Formula, Case, Method, Remark, a_iso(⁶⁷Zn) [MHz], ⁶⁷Zn dipolar hyperfine coupling T (A∥ = a_iso + 2T) [MHz]
ZnO (zinc oxide), "N_{O}, charge 0, spin 1/2, about Cs symmetry, nucleus: Zn with 1 N at 1.96 Å and 3 O at 1.97 to 1.99 Å, 1.96 Å from the atom with the most spin", DD-PBE0 on HSE06 geometries, its structure isn't quite that of the measured centre; the isotropic part lacks core polarization, -14.6, 4.22